Computed values

When Ni3ScSi2 [P6/mmm] is calculated with r²SCAN, the resistivity times mean free path along worst axis is 16.9 ×10⁻¹⁶ Ω m² and the spin polarisation of current is -7 %.
We ran r²SCAN on Ag4Mg3 [I4/mmm] and found that its mean interband ε2 from 800 to 2500 nm is 17.
When PuSr2CsO5 [Immm] is calculated with r²SCAN, the mean electron effective mass is 38.00 electron masses.
We ran r²SCAN+U on Fe2HoBaO5 [Pmma] and found that its shear modulus is 63.4 GPa, its Young's modulus is 166 GPa, its Poisson ratio is 0.31, its density is 7.04 g/cm³, its hydrostatic bulk modulus is 138 GPa and its universal anisotropy index is 1.0.
We ran r²SCAN on VTiMnSe2S2 [Cm] and found that its net magnetic moment is 0.00 μB per atom.
We ran r²SCAN on CuNi8Zr3 [R3m] and found that its volume is 13.1 Å³ per atom.
When VO2Te [C2/m] is calculated with r²SCAN+U, the states at Fermi level with spin-orbit coupling is 0.31 per eV per atom.
We ran r²SCAN on TiMgAc2S6 [C2/m] and found that its mean Bader basin volume (Mg) is 5.4 Å³, its mean Bader basin volume (Ac) is 24.8 Å³, its mean Bader basin volume (Ti) is 8.7 Å³ and its mean Bader basin volume (S) is 27.1 Å³.
We ran r²SCAN on Zn2Cu2Ni5 [C2/m] and found that its resistivity times mean free path along worst axis is 14.2 ×10⁻¹⁶ Ω m² and its spin polarisation of current is 37 %.
We ran r²SCAN on In5Pd6Ca [Cmmm] and found that its elastic constant (C44) is 53.3 GPa, its elastic constant (C55) is 49.0 GPa and its elastic constant (C66) is 18.8 GPa.
When Mg2Rb2TeO6 [C2/m] is calculated with r²SCAN, the mean electron effective mass is 0.49 electron masses.
When YScAgAl [F-43m] is calculated with r²SCAN, the states at the Fermi level per eV per atom of its element (Y 4d) is 0.79, the states at the Fermi level per eV per atom of its element (Sc 3d) is 1.06, the states at the Fermi level per eV per atom of its element (Ag 4d) is 0.080 and the states at the Fermi level per eV per atom of its element (Al 3p) is 0.18.
We ran r²SCAN on Sn2MgCa2 [P4/mbm] and found that its magnetisation is 0.027 T and its spin polarisation at Fermi level is 28 %.
When IrTiCa [P4/nmm] is calculated with r²SCAN, the wavelength (dip in reflectance) is 550 nm and the reflectance (dip in reflectance) is 32 %.
When Y2Ba2O5 [P4/mmm] is calculated with r²SCAN, the electron density of states mass is 0.74 m_e, the effective density of conduction states at 300 K is 1.6e+19 per cm³, the distance to the next conduction band is 2.43 eV, the hole mass is 1.6 m_e, the hole density of states mass is 2.7 m_e and the effective density of valence states at 300 K is 1.1e+20 per cm³.
We ran r²SCAN on Ga13Nb5 [Cmmm] and found that its interband ε2 (3 eV) is 24 and its interband ε2 (5 eV) is 18.